formula & symmetry & case & functional & remark & result \\
\hline
clean Mo(110) surface & - & band of the symmetric Mo-C stretch of CH3 bonded to three Mo (one mode per cell) at the reacting site after the step AlMe3 → AlMe2* + Me*, 1.1 nm² surface cell & DFT (PBEsol) & such values missed their lab check in r2SCAN+rVV10; the product may have lower forms & harmonic wavenumber 411 cm-1 \\
Al$_{2}$Cu & I4/mcm, no. 140 & Ge randomly substituted for Al, 9% of Al sites, equivalent to 6.2 per 100 total lattice sites & r2SCAN on PBEsol geometries & - & density of states at the Fermi level 0.30 states/(eV atom) \\
amorphous indium gallium zinc oxide with an atomic ratio of In:Ga:Zn = 1:1:2 & - & O atom (bonded to 4 Zn; 3.72 Å from the defect) at an O vacancy (charge +2; the missing O was bonded to 2 Ga and 1 Zn; nearest metals Zn at 2.6 Å, Ga at 2.9 Å, Ga at 3.0 Å, Zn at 3.1 Å and Zn at 3.2 Å) & HSE06 on r2SCAN geometries & such values missed their lab check; a learned potential made the glass; includes a lasting rearrangement of the glass & quadrupole coupling C_Q of ¹⁷O -2.70 MHz \\
SiO$_{2}$ on (001) silicon & - & Si atom (bonded to 4 Si at 2.34 to 2.36 Å; 3.0 Å from the defect's centre; 6.5 Å into the Si from the interface) at interstitial H (charge +1; 7.0 Å into the Si from the interface) in a stack & r2SCAN ΔSCF on HSE06 geometries & atoms' shifts narrowly missed their lab check; one small model of the interface; the frozen core made Si's shifts 12% too large in test molecules & core-level Si 2p binding-energy shift (relative to the same atom without the defect) 0.42 eV \\
aqueous conversion of [MoO(C2O4)(OH)(H2O)2] (distorted octahedral, doublet, ligand bound by 2 carboxyl O) to [MoO(C2O4)(OH)(H2O)] (trigonal bipyramidal, doublet, ligand bound by 2 carboxyl O) & - & balanced by liquid water; ligand, in any protonation state: oxalate & LC-ωPBE-D3(BJ)/SMD//B3LYP-D4 with no outer waters & not checked against measurements & standard Gibbs energy change at 25 °C 5.7 kJ/mol \\
C-substituted InAlP$_{2}$ (P-4m2, 3.12% of In atoms replaced, dopant density 3.4×10²⁰ cm⁻³) & - & ordered alloy, periodic neutral dopants, undoped r2SCAN lattice, site symmetry m, no SOC & r2SCAN meta-GGA & not checked against measurements; another form is close in energy, and other methods may prefer it & shift of the valence band edge on doping (aligned at the host's cores) 0.024 eV; spectral weight kept by the valence band edge 75 %; share of the valence band edge on C 0.6 %; spin splitting of the valence band edge (minority minus majority) 0.025 eV; shift of the conduction band edge on doping (aligned at the host's cores) 0.047 eV; spectral weight kept by the conduction band edge 79 % \\
the reaction Ti(N(CH3)2)2Cl2* → Ti(N(CH3)2)Cl2* + N(CH3)2* on Si-terminated C54-TiSi2(111) precovered with 13.9 H per nm² & - & 1.36 nm² cell & rev-vdW-DF2 & this method missed its lab check on clean surfaces' barriers; the surface itself rearranges; the layer rearranges into a higher form than its reference, and a lower one may exist; may include a further rebuilding of the surface; getting through the layer probably has a higher barrier & activation barrier from the adsorbed reactant 0.31 eV; energy of the transition state relative to the gas-phase reactant -0.36 eV \\
amorphous Ta2O5 & - & reaction Ta-O + HCl → Ta-Cl + H-O of one molecule with one Ta-O bond, lowest found in a search over such bonds & r2SCAN+rVV10 & barely checked against measurements; a learned potential made the glass; probably about 0.2 eV too low, to judge by coupled cluster on molecules; the search is unsure in glasses with a metal; the molecule may have easier ways to react; the attacked bond doesn't fully break; a higher saddle may lie on the way & transition-state energy (relative to the free gas and the empty glass) 0.29 eV \\
vacant O site near the interface of orthorhombic-phase HfO$_{2}$(100) on amorphous SiO$_{2}$ & - & 1.9 Å into the amorphous SiO2 from interface 1, total charge 0, reaction: Si-Si + H2 → Si-H + H-Si & HISS & one path at one site in one model; may include a change elsewhere in the stack; the products have a lower arrangement; not checked against measurements & reverse barrier 2.26 eV; reaction energy (final less initial state) 0.29 eV \\
amorphous indium gallium zinc oxide with an atomic ratio of In:Ga:Zn = 2:1:1 & - & Ga atom (bonded to 4 O; 3.67 Å from the defect) at an O vacancy with one H 3.7 Å away (charge -1; as H on metal; the missing O was bonded to 1 In, 1 Ga and 1 Zn; the metals nearest to the vacant site are In at 2.2 Å, In at 2.6 Å, Ga at 3.3 Å, Zn at 3.6 Å and Ga at 3.8 Å) & r2SCAN meta-GGA & such values missed their lab check; a learned potential made the glass; it may ionize in a larger cell; metals trap two of the electrons, and in HSE06 such forms are almost never as stable as charge +1; includes a lasting rearrangement of the glass & quadrupole coupling C_Q of ⁷¹Ga 18.8 MHz; field-gradient asymmetry η 0.58 \\
amorphous HfO$_{2}$ with 6.7 OH groups/nm² & - & N atom (in a molecule with no bond to the surface; bonded to H and 2 C) of intact adsorbed pyrrole, coverage 0.84 × 10¹⁴ cm⁻² & r2SCAN ΔSCF on r2SCAN+rVV10 geometries & its lab check passed, but had no case like this; one small patch, and a learned potential made the glass & core-level N 1s binding energy (from the vacuum level of the adsorbate-free surface, calibrated to one measured line) 405.23 eV \\
wurtzite AlN & P63mc & Mn on Al's site, charge +1, spin 3/2, about Cs symmetry, nucleus: Al with 4 N at 1.87 to 1.95 Å, 3.08 Å from the atom with the most spin & DD-PBE0 on HSE06 geometries & the isotropic part lacks core polarization & isotropic ²⁷Al hyperfine coupling a 5.23 MHz; axial ²⁷Al hyperfine coupling b (A∥ = a + 2b) 0.85 MHz \\
amorphous In-Zn oxide (In:Zn = 5:1) & - & O atom (bonded to 4 In; 3.55 Å from the defect) (the lower in coupling of 2 such) at interstitial H (charge -1; as H on metal; nearest metals In at 1.8 Å, Zn at 1.9 Å, In at 2.8 Å, Zn at 2.9 Å and In at 2.9 Å) & r2SCAN meta-GGA & such values missed their lab check; a learned potential made the glass; usually not the lowest form at this charge & quadrupole coupling C_Q of ¹⁷O 1.06 MHz; field-gradient asymmetry η 0.35 \\
Mo(C$_{6}$H$_{6}$)$_{2}$ adsorbed on the Mo/N-terminated (001) surface of β-Mo$_{2}$N & - & - & detailed balance with unit sticking on rev-vdW-DF2 & this method missed its lab check on binding energies; an adsorbed state has a lower form, perhaps behind a barrier & log10 of the desorption rate constant in s⁻¹ (200 °C) -1.0; log10 of the desorption rate constant in s⁻¹ (300 °C) 2.2 \\
fluorinated h-La$_{2}$O$_{3}$(0001) with F, rearranged, at 3.3 adsorbed HF per nm² & - & 1.20 nm² supercell & r2SCAN+rVV10 & a rebuilt layer, which a real surface needn't reach & mean Bader charge (added F bonded to 3 La, with at least one of those over 0.6 Å above it) -0.80 e; mean F-La bond length (added F bonded to 3 La, with at least one of those over 0.6 Å above it) 2.431 Å \\
SiH3N(CH3)2 adsorbed on Si-terminated TaSi2(10-12) precovered with 6.5 I per nm² & - & 1.53 nm² cell & optB88-vdW//rev-vdW-DF2 & the same calculation in rev-vdW-DF2 missed its lab check on clean surfaces; the surface itself rearranges; an adsorbed state may be short-lived; it may split as it lands; the search may have missed a lower arrangement of the layer & adsorption energy (negative if bound) -0.57 eV \\
amorphous indium gallium zinc oxide with an atomic ratio of In:Ga:Zn = 3:2:1 & - & O atom (bonded to 3 In and 1 Zn; 3.58 Å from the defect) at an O vacancy (charge 0; the missing O was bonded to 1 In, 2 Ga and 1 Zn; nearest metals Ga at 1.8 Å, In at 1.8 Å, Zn at 2.5 Å, Ga at 2.5 Å and Ga at 3.5 Å) & r2SCAN meta-GGA & not checked against measurements; a learned potential made the glass; with the core hole its sign may differ & initial-state O 1s binding-energy shift (relative to its element's mean in the defect-free film) 0.28 eV; initial-state O 1s binding-energy shift (relative to the same atom without the defect) 0.03 eV \\
gaseous PdMe2(PMe3) & - & name: dimethyl(trimethylphosphine)palladium & B2GP-PLYP-D3(BJ)//ωB97X-D3(BJ) & not checked against measurements & vertical ionization energy 7.62 eV; adiabatic ionization energy (the cation is rearranged) 5.80 eV; adiabatic electron affinity 0.30 eV; anion vertical detachment energy 0.66 eV \\
otherwise bare β2(2×4)-reconstructed GaAs(001) surface & - & reaction AsH3(g) + Cl* → AsH2* + HCl(g) (exchange with a surface group; the molecule's H atom bonds to the surface group's Cl atom, and the rest of the molecule stays on the surface) at a surface Ga atom at the trench's edge, neighbouring As site occupied by H, cell area 2.55 nm² & rev-vdW-DF2//r2SCAN+rVV10 & not checked against measurements & activation barrier (from the adsorbed state) 1.60 eV; transition-state energy (relative to the separated reactants) 1.04 eV; reverse barrier (from the adsorbed products) 0.92 eV \\
AlN (P63mc) with Te on 2.78% of the N sites (1.3×10²¹ cm⁻³) & - & periodic array of neutral dopants, at the undoped r2SCAN lattice, site symmetry m, no spin-orbit coupling & LAK on r2SCAN geometries & not checked against measurements; the valence band edge is ill-defined & calculated mean energy of the minority-spin impurity band in the gap (above the valence band edge) 0.62 eV; calculated bottom of the minority-spin impurity band in the gap (above the valence band edge) 0.22 eV; calculated top of the minority-spin impurity band in the gap (above the valence band edge) 1.08 eV; filling of the minority-spin impurity band in the gap 100 %; share on Te of the minority-spin impurity band in the gap 40 %; share on Te's neighbors of the minority-spin impurity band in the gap 8 % \\
CSi & P6$_{3}$mc, no. 186 & substitutional Si on the C site at the C-core 30° Shockley partial in the basal plane, 4H polytype, Burgers vector 1/3⟨1-100⟩, line along ⟨11-20⟩, glide plane (0001), core structure: glide set, with its core atoms paired along the line, one defect per 12.3 Å of line & r2SCAN meta-GGA & this method missed its lab check in Si & binding energy to the dislocation (positive if they attract, Fermi level 0.44 eV above the valence band) 2.40 eV; binding energy to the dislocation (positive if they attract, Fermi level 1.85 eV above the valence band) 2.56 eV \\
interface diffusion of Bi along the Cu(111)‖3C-SiC(111) coincidence interface (Si-terminated 3C-SiC) & - & domain-matched at 13:9 surface unit cells, 13.9° twist, SiC carrying strains of -1.4% and -1.4% & r2SCAN meta-GGA & this method missed its lab check; an idealized interface & energy of the substitutional Bi above the most stable state of Bi there 0.00 eV; energy of the pair of substitutional Bi and a vacancy on Cu sites above the most stable state of Bi there 0.52 eV \\
Mo3Al & Pm-3n & B migration by the interstitial mechanism & RPBE + harmonic transition-state theory on rescaled r2SCAN geometries and vibrations & not checked against measurements; most of the impurity would be trapped at vacancies, so a measured diffusivity would be lower & log10 of the diffusivity in m²/s (100 °C) -14.0; log10 of the diffusivity in m²/s (400 °C) -10.7; log10 of the diffusivity in m²/s (800 °C) -9.2; activation energy of diffusion (Arrhenius slope at 400 °C) 0.54 eV; log10 of the diffusion prefactor D0 in m²/s (400 °C) -6.7 \\
GaInO$_{4}$Zn & P2/m, no. 10 & Zn$_\text{Ga}$-Vac$_\text{Ga}$ associate, ordered cations, spin moment of 3 μB in the +1 charge state and 2 μB in the 0 charge state, with the +1 state in a metastable geometry & r2SCAN meta-GGA & the same atoms are lower as another defect; one charge would lose its carrier to a band; such energies were too low in their lab check & vertical emission energy if radiative (electron capture at charge +1) 1.42 eV; vertical photoionization energy (hole release from charge +1) 0.37 eV \\
amorphous form of Ga$_{2}$O$_{3}$ & - & Ga atom (bonded to 4 O; to 5 O without the defect; 2.05 Å from the defect) at an O vacancy (charge +2; the missing O was bonded to 3 Ga; nearest metals Ga at 1.6 Å, Ga at 2.1 Å, Ga at 2.2 Å, Ga at 3.1 Å and Ga at 3.3 Å) & r2SCAN meta-GGA & not checked against measurements; a learned potential made the glass; includes a lasting rearrangement of the glass; without the cell's charged background, about 0.2 eV higher per unit of positive charge; with the core hole its sign may differ & initial-state Ga 1s binding-energy shift (relative to its element's mean in the defect-free film) 0.05 eV; initial-state Ga 1s binding-energy shift (relative to the same atom without the defect) 0.21 eV \\
cubic Sc2O3 & Ia-3 & Zr on Sc's site, charge +1, on the Sc site with 6 O at 2.08 to 2.16 Å & r2SCAN meta-GGA & - & Bader charge of O (mean over 6 atoms 2.1 Å from the defect's centre) -1.38 e; Bader charge of Sc (mean over 6 atoms 3.3 Å from the defect's centre) 2.07 e; Bader charge of O (mean over 2 atoms 3.7 Å from the defect's centre) -1.38 e; Bader charge of Sc (one atom 3.8 Å from the defect's centre) 2.08 e \\
bare bixbyite In2O3(111) & - & etch step Cl2(g) → Cl (on 1 In and 1 O) + Cl (on 2 In), with the surface's In-O parted (Cl2 breaking its Cl-Cl bond), 1.78 nm² cell & rev-vdW-DF2//r2SCAN+rVV10 & not checked against measurements & adsorption energy before reaction (negative if bound) -0.58 eV; reaction energy (from the separated reactants to the product) -1.15 eV; energy of the same dissociation (from the separated reactants to its lowest product found, which may be bonded otherwise than in the equation) -1.73 eV \\
Ga-Zn-O in the amorphous phase (Ga:Zn at. ratio 1:1) & - & Zn atom (bonded to 4 O; 2.23 Å from the defect) at an O vacancy (charge +2; the missing O was bonded to 2 Ga and 2 Zn; nearest metals Ga at 1.9 Å, Zn at 2.2 Å, Zn at 2.3 Å, Ga at 3.3 Å and Zn at 3.6 Å) & r2SCAN meta-GGA & not checked against measurements; a learned potential made the glass; includes a lasting rearrangement of the glass; without the cell's charged background, about 0.2 eV higher per unit of positive charge; with the core hole its sign may differ & initial-state Zn 1s binding-energy shift (relative to its element's mean in the defect-free film) 0.50 eV; initial-state Zn 1s binding-energy shift (relative to the same atom without the defect) 0.26 eV \\
water attack on the Si–O bond in Si(OH)$_{3}$–OGe(OH)$_{3}$, aided by NH$_{3}$, in aqueous solution, a cluster representing oxide on SiGe & - & extra explicit waters: 3, etchant: 1 M, mechanism: associative & ωB97M-V/C-PCM//B3LYP-D4 & this method missed its lab check & Gibbs energy of the reactant complex relative to the separated reactants (25 °C) 2.0 kJ/mol; Gibbs energy of the first transition state relative to the separated reactants (Si-O forms and H transfer, 25 °C) 51.6 kJ/mol; Gibbs energy of the intermediate relative to the separated reactants (adduct, 25 °C) 30.2 kJ/mol; Gibbs energy of the second transition state relative to the separated reactants (Si-O breaks, 25 °C) 61.0 kJ/mol; Gibbs energy of the product complex relative to the separated reactants (25 °C) 21.3 kJ/mol \\
Ge(111), with one H on each top Ge atom & - & etch step (*Ge)GeF3 + HCl(g) → *GeH + GeClF3(g) (HCl breaking the last Ge-Ge back bond; once the site has reacted with 2 HF), 1.25 nm² cell & RPBE//r2SCAN+rVV10 & not checked against measurements & adsorption energy before reaction (negative if bound) 0.01 eV \\
Ga-Zn-O in the amorphous phase (Ga:Zn at. ratio 5:1) & - & O atom (bonded to 2 Ga and 1 Zn; 3.48 Å from the defect) at interstitial H (charge -1; as a hydroxyl; nearest metals Ga at 2.5 Å, Ga at 2.8 Å, Ga at 2.8 Å, Ga at 2.8 Å and Zn at 3.2 Å) & LAK on r2SCAN geometries & such values missed their lab check; a learned potential made the glass; metals trap two of the electrons & quadrupole coupling C_Q of ¹⁷O 4.81 MHz \\
SiH2I adsorbed on Si-terminated IrSi(011) (axes b < a < c) precovered with 8.9 Cl per nm² & - & 1.57 nm² cell & r2SCAN+rVV10//rev-vdW-DF2 & the same calculation in rev-vdW-DF2 missed its lab check on clean surfaces; an adsorbed state may be short-lived & change in adsorption energy from the clean surface (positive if weaker) 0.52 eV \\